Computed values

The Ni interstitial (Ni$_{i}$) in monoclinic hafnium oxide (net magnetization 0 μB (q = +2), 1 μB (q = +1)) was studied in HSE06 (remark: a lower electronic state was found; such values missed their lab check), where its relaxation energy in charge state +2, from the equilibrium geometry of charge state +1 equals 1.35 eV, its Huang–Rhys factor in charge state +2, starting from the geometry of charge state +1 equals 26, its effective phonon frequency ħΩ for charge state +2 in the +2/+1 configuration coordinate diagram equals 47 meV, its relaxation energy in charge state +1, from the equilibrium geometry of charge state +2 equals 1.36 eV, its Huang–Rhys factor in charge state +1, starting from the geometry of charge state +2 equals 29 and its effective phonon frequency ħΩ for charge state +1 in the +2/+1 configuration coordinate diagram equals 43 meV.
Zr on Si's site next to a vacancy of O in alpha-quartz SiO2 (P3221) (net spin 0 μB at charge +2 and 1 μB at charge +1, in a metastable form at charge +1) was studied in HSE06 (remark: it has rearranged away from the named sites; one charge is never the lowest (negative U); an unsure charge correction; such values missed their lab check), where its relaxation energy in charge state +2, from the equilibrium geometry of charge state +1 equals 1.26 eV and its relaxation energy in charge state +1, from the equilibrium geometry of charge state +2 equals 1.89 eV.
A S–vacancy defect pair (SAs–VAs) in zinc-blende gallium arsenide (F$\bar{4}$3m) (net magnetization 0 μB (q = +2), 1 μB (q = +1)) was studied in HSE06 (remark: one charge is never the lowest (negative U); the pair isn't bound at some charges; such values missed their lab check), where its relaxation energy in charge state +2, from the equilibrium geometry of charge state +1 equals 0.60 eV and its relaxation energy in charge state +1, from the equilibrium geometry of charge state +2 equals 0.52 eV.
Within r²SCAN, a C–Ge defect pair (CSi–GeSi) in beta-silicon nitride (μ$_{tot}$(q = 0) = 0 μB, μ$_{tot}$(q = -1) = 1 μB, q = 0 in a metastable atomic configuration) (remark: such values missed their lab check) is found to have a relaxation energy in charge state 0, from the equilibrium geometry of charge state -1 of 1.33 eV, a Huang–Rhys factor in charge state 0, starting from the geometry of charge state -1 of 19, an effective phonon frequency ħΩ for charge state 0 in the 0/-1 configuration coordinate diagram of 64 meV, an effective phonon frequency ħΩ for charge state -1 in the 0/-1 configuration coordinate diagram of 41 meV and a full width at half maximum of the emission band at 0 K for hole capture at charge -1 of 0.46 eV.
C on O's site next to a vacancy of O in alpha-Al2O3 (R-3c) (net spin 1 μB at charge +1 and 0 μB at charge 0, in a metastable form at charge +1) was studied in HSE06 (remark: such values missed their lab check), where its relaxation energy in charge state +1, from the equilibrium geometry of charge state 0 equals 1.28 eV, its Huang–Rhys factor in charge state +1, starting from the geometry of charge state 0 equals 19, its effective phonon frequency ħΩ for charge state +1 in the +1/0 configuration coordinate diagram equals 58 meV, its relaxation energy in charge state 0, from the equilibrium geometry of charge state +1 equals 1.25 eV, its Huang–Rhys factor in charge state 0, starting from the geometry of charge state +1 equals 19 and its effective phonon frequency ħΩ for charge state 0 in the +1/0 configuration coordinate diagram equals 57 meV.
Mg on Si's site next to interstitial H in 4H-SiC (P63mc) (on the quasi-cubic site of Si, net spin 1 μB at charge 0 and 0 μB at charge -1) was studied in HSE06 (remark: such values missed their lab check), where its relaxation energy in charge state 0, from the equilibrium geometry of charge state -1 equals 0.29 eV, its Huang–Rhys factor in charge state 0, starting from the geometry of charge state -1 equals 4.3, its effective phonon frequency ħΩ for charge state 0 in the 0/-1 configuration coordinate diagram equals 56 meV, its relaxation energy in charge state -1, from the equilibrium geometry of charge state 0 equals 0.36 eV, its Huang–Rhys factor in charge state -1, starting from the geometry of charge state 0 equals 5.1 and its effective phonon frequency ħΩ for charge state -1 in the 0/-1 configuration coordinate diagram equals 64 meV.
Within HISS, a B-on-Si substitution (BSi) in hafnium silicate (HfSiO$_4$) (I4$_1$/amd) (net magnetization 1 μB (q = 0), 0 μB (q = -1)) (remark: such values missed their lab check) is found to have a relaxation energy in charge state 0, from the equilibrium geometry of charge state -1 of 1.50 eV, a Huang–Rhys factor in charge state 0, starting from the geometry of charge state -1 of 48, an effective phonon frequency ħΩ for charge state 0 in the 0/-1 configuration coordinate diagram of 27 meV, a relaxation energy in charge state -1, from the equilibrium geometry of charge state 0 of 2.11 eV, a Huang–Rhys factor in charge state -1, starting from the geometry of charge state 0 of 44 and an effective phonon frequency ħΩ for charge state -1 in the 0/-1 configuration coordinate diagram of 45 meV.
O on a lattice site (OSi) in diamond cubic silicon (Fd$\bar{3}$m) (net magnetization 0 μB (q = 0), 1 μB (q = -1)) was studied in DD-r2SCAN (remark: it has rearranged away from the named sites; such values missed their lab check), where its relaxation energy in charge state 0, from the equilibrium geometry of charge state -1 equals 0.12 eV, its Huang–Rhys factor in charge state 0, starting from the geometry of charge state -1 equals 7.9, its effective phonon frequency ħΩ for charge state 0 in the 0/-1 configuration coordinate diagram equals 16 meV, its relaxation energy in charge state -1, from the equilibrium geometry of charge state 0 equals 0.14 eV, its Huang–Rhys factor in charge state -1, starting from the geometry of charge state 0 equals 8.2 and its effective phonon frequency ħΩ for charge state -1 in the 0/-1 configuration coordinate diagram equals 18 meV.
Within HSE06, Cu on Ga's site in zinc-blende GaP (F-43m) (net spin 1 μB at charge -1 and 0 μB at charge -2) (remark: such values missed their lab check) is found to have a relaxation energy in charge state -1, from the equilibrium geometry of charge state -2 of 0.13 eV, a Huang–Rhys factor in charge state -1, starting from the geometry of charge state -2 of 6.7, an effective phonon frequency ħΩ for charge state -1 in the -1/-2 configuration coordinate diagram of 18 meV, a relaxation energy in charge state -2, from the equilibrium geometry of charge state -1 of 0.14 eV, a Huang–Rhys factor in charge state -2, starting from the geometry of charge state -1 of 6.9 and an effective phonon frequency ħΩ for charge state -2 in the -1/-2 configuration coordinate diagram of 18 meV.
Within HISS, a Mg–vacancy defect pair (MgZn–VIn) in IGZO (InGaZnO$_4$) (P2/m) (cation-ordered model, 6-fold O-coordinated In site, mean neighbour distance 2.19 Å, spin moment 1 μB at charge -2 and 0 μB at charge -3) (remark: the same atoms are lower as another defect; the pair isn't bound at some charges; such values missed their lab check) is found to have a relaxation energy in charge state -2, from the equilibrium geometry of charge state -3 of 1.33 eV, a Huang–Rhys factor in charge state -2, starting from the geometry of charge state -3 of 40, an effective phonon frequency ħΩ for charge state -2 in the -2/-3 configuration coordinate diagram of 30 meV, a relaxation energy in charge state -3, from the equilibrium geometry of charge state -2 of 1.41 eV, a Huang–Rhys factor in charge state -3, starting from the geometry of charge state -2 of 37 and an effective phonon frequency ħΩ for charge state -3 in the -2/-3 configuration coordinate diagram of 34 meV.
Within HISS, a Pt-on-Zr substitution (PtZr) in monoclinic zirconia (P2$_1$/c) (net magnetization 0 μB (q = -2), 1 μB (q = -3)) (remark: one charge is never the lowest (negative U); from an extrapolated curve; such values missed their lab check) is found to have a relaxation energy in charge state -3, from the equilibrium geometry of charge state -2 of 1.42 eV and a Huang–Rhys factor in charge state -3, starting from the geometry of charge state -2 of 32.
Sn on In's site next to a vacancy of In in bixbyite In2O3 (Ia-3) (on the In site with 6 O neighbours at a mean 2.18 Å and the In site with 6 O neighbours at a mean 2.19 Å, net spin 1 μB at charge -1 and 0 μB at charge -2, in a metastable form at charge -2) was studied in HISS (remark: one charge is never the lowest (negative U); such values missed their lab check), where its relaxation energy in charge state -1, from the equilibrium geometry of charge state -2 equals 1.20 eV, its Huang–Rhys factor in charge state -1, starting from the geometry of charge state -2 equals 34, its effective phonon frequency ħΩ for charge state -1 in the -1/-2 configuration coordinate diagram equals 32 meV, its relaxation energy in charge state -2, from the equilibrium geometry of charge state -1 equals 1.30 eV, its Huang–Rhys factor in charge state -2, starting from the geometry of charge state -1 equals 33 and its effective phonon frequency ħΩ for charge state -2 in the -1/-2 configuration coordinate diagram equals 37 meV.
Within r²SCAN, the Al–vacancy pair (AlC–VC) in carbon (C) (Fd$\bar{3}$m) (net magnetization 0 μB (q = +1), 1 μB (q = 0)) (remark: such values missed their lab check) is found to have a relaxation energy in charge state +1, from the equilibrium geometry of charge state 0 of 0.04 eV, a Huang–Rhys factor in charge state +1, starting from the geometry of charge state 0 of 0.43, an effective phonon frequency ħΩ for charge state +1 in the +1/0 configuration coordinate diagram of 100 meV, a relaxation energy in charge state 0, from the equilibrium geometry of charge state +1 of 0.04 eV, a Huang–Rhys factor in charge state 0, starting from the geometry of charge state +1 of 0.42 and an effective phonon frequency ħΩ for charge state 0 in the +1/0 configuration coordinate diagram of 101 meV.
A Be–Zn defect pair (BeGa–ZnGa) in α-gallium nitride (net magnetization 1 μB (q = -1), 0 μB (q = -2)) was studied in r²SCAN (remark: the pair isn't bound at some charges; from an extrapolated curve; such values missed their lab check), where its relaxation energy in charge state -1, from the equilibrium geometry of charge state -2 equals 0.24 eV and its Huang–Rhys factor in charge state -1, starting from the geometry of charge state -2 equals 4.9.
An Os-on-Ti substitution (OsTi) in rutile titanium dioxide (P4$_2$/mnm) (net magnetization 2 μB (q = 0), 1 μB (q = -1)) was studied in r²SCAN (remark: depends on the cell's size; such values missed their lab check), where its relaxation energy in charge state 0, from the equilibrium geometry of charge state -1 equals 0.49 eV, its Huang–Rhys factor in charge state 0, starting from the geometry of charge state -1 equals 11, its effective phonon frequency ħΩ for charge state 0 in the 0/-1 configuration coordinate diagram equals 27 meV and its effective phonon frequency ħΩ for charge state -1 in the 0/-1 configuration coordinate diagram equals 24 meV.
Within r²SCAN, a Fe-on-La substitution (FeLa) in hexagonal lanthanum oxide (P$\bar{3}$m1) (net magnetization 4 μB (q = -1), 3 μB (q = -2)) (remark: it has rearranged away from the named sites; such values missed their lab check) is found to have a relaxation energy in charge state -1, from the equilibrium geometry of charge state -2 of 1.61 eV.